Within binary-encounter-Bethe (BEB) theory on G0W0 levels//ωB97X-D3(BJ), gaseous ZrCl2(NMe2) (name: dichloro(dimethylamido)zirconium) (remark: not checked against measurements) is found to have an electron-impact total ionization cross section (TICS) at 8 eV of 0.154 Å², an electron-impact total ionization cross section (TICS) at 10 eV of 0.551 Å², an electron-impact total ionization cross section (TICS) at 12 eV of 1.24 Å², an electron-impact total ionization cross section (TICS) at 15 eV of 3.89 Å², an electron-impact total ionization cross section (TICS) at 20 eV of 8.54 Å² and an electron-impact total ionization cross section (TICS) at 30 eV of 14.7 Å².